Calculated properties

## gas-phase reaction Y(NMe2)3 → YH(NMe2)2 + MeN=CH2
transition-state theory on CCSD(T)//PBE0-D3(BJ) results
remark: not checked against measurements; the saddle lies below the separated products
log10 of the high-pressure rate constant in s⁻¹ (200 °C): -1.5
log10 of the high-pressure rate constant in s⁻¹ (300 °C): 2.1

## gas-phase reaction ZrCl3(OtBu) → ZrCl3(OH) + Me2C=CH2
transition-state theory on ωB97M-V//PBE0-D3(BJ) results
remark: not checked against measurements
log10 of the high-pressure rate constant in s⁻¹ (400 °C): -0.9